lutetium nickel borocarbide (LuNi₂B₂C) (I4/mmm), +1.2% biaxial strain in the (110) plane
functional: PET-OMAD-S (machine-learned potential)
strain-induced change in total energy: 3.644 meV atom⁻¹
avg. in-plane stress (+ = tension): 4.710 GPa

CuAu-ordered AlGaN₂, +1.5% shear strain between [110] and [001]
functional: SevenNet-0 (machine-learned potential)
strain-induced change in total energy: 1.112 meV atom⁻¹
σ_shear: 2.126 GPa

GeSiO₄ (P2₁2₁2), +2.4% biaxial strain in the (100) plane
functional: DFT-PBEsol
strain-induced change in total energy: 15.26 meV atom⁻¹
avg. in-plane stress (+ = tension): 12.07 GPa

Tl₂Pt₁₀AsP (Pmmm), -2.4% uniaxial strain along [100]
functional: PET-OMAD-S (machine-learned potential)
strain-induced change in total energy: 3.209 meV atom⁻¹
longitudinal stress in uniaxial tension (+) or compression (−): -2.599 GPa

SnSi₂ (Cm), +1.2% uniaxial strain along [100]
functional: PET-OMat-S (machine-learned potential)
strain-induced change in total energy: 1.068 meV atom⁻¹
longitudinal stress in uniaxial tension (+) or compression (−): 1.162 GPa

GaIn₂As₃ (I4̄m2), +2.4% biaxial strain in the (001) plane
functional: PET-OMat-S (machine-learned potential)
strain-induced change in total energy: 7.105 meV atom⁻¹
avg. in-plane stress (+ = tension): 1.650 GPa

hcp Li (P63/mmc), +1.8% shear strain between [11-20] and [1-100]
functional: MEAM (force field)
strain-induced change in total energy: 0.094 meV atom⁻¹
σ_shear: 0.079 GPa

thortveitite (Sc2Si2O7) (C2/m), +3% biaxial strain in the (001) plane, other dimensions held
functional: PET-MAD-S 1.6 (machine-learned potential)
strain-induced change in total energy: 22.45 meV atom⁻¹
avg. in-plane stress (+ = tension): 9.813 GPa

Zr₃Ge₃N₈ (R3), +1% biaxial strain in the (0001) plane
functional: DFT-r2SCAN
strain-induced change in total energy: 1.149 meV atom⁻¹
avg. in-plane stress (+ = tension): 1.655 GPa

CaZnO2 (P3m1), -4.5% biaxial strain in the (11-20) plane
functional: DFT (LDA)
strain-induced change in total energy: 15.31 meV atom⁻¹
avg. in-plane stress (+ = tension): -2.882 GPa

Ge₂Si (P3m1), +1.5% biaxial strain in the (0001) plane
functional: GFN1-xTB (tight binding)
strain-induced change in total energy: 4.773 meV atom⁻¹
avg. in-plane stress (+ = tension): 2.110 GPa

HfRhGe (P-62m), -2% biaxial strain in the (0001) plane
functional: DFT-r2SCAN
remark: doubtful
strain-induced change in total energy: 10.50 meV atom⁻¹

Al₄InScN₆ (Cm), -1.5% biaxial strain in the (001) plane
functional: DFT-PBE
strain-induced change in total energy: 6.206 meV atom⁻¹
avg. in-plane stress (+ = tension): -5.543 GPa

2H-stannic sulfide (P3̄m1), -0.8% biaxial strain in the (0001) plane
functional: r²SCAN+D3(BJ)
strain-induced change in total energy: 1.527 meV atom⁻¹
avg. in-plane stress (+ = tension): -1.347 GPa

SnSi₃C₄ (P4̄3m), -1% uniaxial strain along [111]
functional: DFT-PBEsol
strain-induced change in total energy: 1.603 meV atom⁻¹
longitudinal stress in uniaxial tension (+) or compression (−): -4.370 GPa

Ti₂CaBaO₆ (P4/mmm), -1% uniaxial strain along [110]
functional: DFT-r2SCAN
strain-induced change in total energy: 1.251 meV atom⁻¹
longitudinal stress in uniaxial tension (+) or compression (−): -3.035 GPa

Al₆TaTi (Cmmm), +3% biaxial strain in the (010) plane
functional: EAM (force field)
remark: doubtful: it relaxed to a cell whose proportions differ from the given one's by over 8%
strain-induced change in total energy: 5.687 meV atom⁻¹
avg. in-plane stress (+ = tension): 1.630 GPa

2H-tungsten(IV) selenide, +2% biaxial strain in the (0001) plane
functional: PBE+D3(BJ)
strain-induced change in total energy: 10.90 meV atom⁻¹
avg. in-plane stress (+ = tension): 4.322 GPa

SbVTe₄, two-dimensional (2D) nanosheet, +3% uniaxial strain in its plane, at right angles to a shortest lattice vector
functional: DFT-PBE
remark: doubtful
strain-induced change in total energy: 5.880 meV atom⁻¹

rock-salt indium mononitride (Fm3̄m), -0.75% biaxial strain in the (001) plane
functional: DFT (LDA)
strain-induced change in total energy: 1.423 meV atom⁻¹
avg. in-plane stress (+ = tension): -2.546 GPa

Zr₅CN₄ (C2/m), +1.6% biaxial strain in the (100) plane, other dimensions held
functional: PET-OMat-S (machine-learned potential)
strain-induced change in total energy: 10.67 meV atom⁻¹
avg. in-plane stress (+ = tension): 8.357 GPa

PbGe₉ (Imm2), -3% uniaxial strain along [100]
functional: PET-OMAD-S (machine-learned potential)
strain-induced change in total energy: 5.823 meV atom⁻¹
longitudinal stress in uniaxial tension (+) or compression (−): -2.560 GPa

zinc-blende gallium monoarsenide, +2% biaxial strain in the (001) plane, other dimensions held
functional: GFN1-xTB (tight binding)
strain-induced change in total energy: 7.218 meV atom⁻¹
avg. in-plane stress (+ = tension): 2.288 GPa

ZnCdS₂ (P3m1), -3.6% uniaxial strain along [0001]
functional: PET-OMat-S (machine-learned potential)
strain-induced change in total energy: 8.372 meV atom⁻¹
longitudinal stress in uniaxial tension (+) or compression (−): -3.128 GPa